Simulation summary

At the GGA-PBE level, Mn2GaAl (Pmmm) (spins alternating (100) planes) shows a ρ_calc of 6.319 g/cm3 and an average nearest-neighbor distance ⟨d_NN⟩ of 2.657 Å.
At the GGA-PBEsol level, Sn2SSe (Pmm2, No. 25) shows a cell length a of 4.134 Å, a cell parameter along the b axis of 5.855 Å, a c of 4.173 Å, a ρ_calc of 5.729 g/cm3, an average nearest-neighbor distance ⟨d_NN⟩ of 2.850 Å and a shortest S–neighbor distance in the first coordination shell of 2.791 Å.
At the PET-OMat-S (machine-learned potential) level, Mg4Cd4S5Se3 (R3m, No. 160) shows a formation energy of -0.98 eV per atom.
At the GGA-PBEsol level, CdZn2O3 (Cm, No. 8) (+1.2% equibiaxial strain in (001)) (remark: doubtful: the gap is so narrow that the bands may be crossed or inverted) shows a calculated band gap of 0.07 eV.
At the GGA-PBEsol level, S (C2/m, No. 12) (at a pressure of 4.5 GPa) (remark: doubtful) shows a calculated band gap of 0.00 eV. As measured, S (native sulfur, Fddd) at ambient pressure has a band gap of 2.6 eV (approximate).
According to HSE06@PBE, chalcopyrite MgSiP2 has a calculated band gap of 2.03 eV. In the lab, it shows a band gap of 2.03 eV (chalcopyrite).
At the GGA-PBEsol level, a free-standing 2D crystal of W2MoS5Se (remark: doubtful) shows an electron affinity (EA) of 4.06 eV.
At the r²SCAN level, TaN (P63/mmc) (on the lattice of TcN) shows an average nearest-neighbor distance ⟨d_NN⟩ of 2.146 Å and an average of the 6 shortest interatomic distances from the Ta site of 2.146 Å.
According to GGA-PBE, zinc-blende GaSb (ε_[110] = +2%, uniaxial) (remark: doubtful: the gap is so narrow that the bands may be crossed or inverted) has a calculated band gap of 0.02 eV. Measurements on unstrained GaSb (zinc-blende, F-43m) find a band gap of 0.68 eV (direct).
According to r²SCAN, GaAlAs2 (P3m1, No. 156) has a calculated E_g^dir of 1.288 eV.
At the GGA-PBEsol level, rutile-type CaBr2 (ε = +2% along [110], all other strain components zero) shows a m_h* (harmonic average over directions) of 1.676 m0, a strain energy of 2.110 meV atom⁻¹ and a tension-positive uniaxial stress of 1.081 GPa.
At the GGA-PBEsol level, Mg5SSe4 (I-4m2) shows a V/N of 25.4 Å³/atom.
According to SevenNet-l3i5 (machine-learned potential), Au2CuGe3 (P-3m1, No. 164) has a Hill-averaged shear modulus G_H of 8.33 GPa, a Hill-averaged Young's modulus of 24.19 GPa, a single-crystal elastic constant C11 of 87.63 GPa, a single-crystal elastic constant C12 of 82.04 GPa, a single-crystal elastic constant C13 of 72.21 GPa and a single-crystal elastic constant C33 of 144.0 GPa.
At the vdW-DF-cx level, a free-standing 2D crystal of Ba2SnGeSe4 shows a calculated E_g^dir of 0.526 eV.
According to HSE, CuAu-ordered Ga2PAs has a calculated E_g^dir of 1.823 eV. Experimentally, GaP0.5As0.5 (alloy, F-43m) has a smallest direct gap of 2.04 eV (polycrystal, 1e+17 carriers per cm³, 300 K, electroreflectance).
According to GGA-PBE, rock-salt InN (Fm-3m, No. 225) (in the HfN lattice) has a polycrystalline transverse sound velocity of 3.805 km/s and a Θ_D (elastic) of 557.0 K. When unstrained InN (wurtzite, P63mc) is measured, the Debye temperature is 660 K (calorimetric, calorimetry).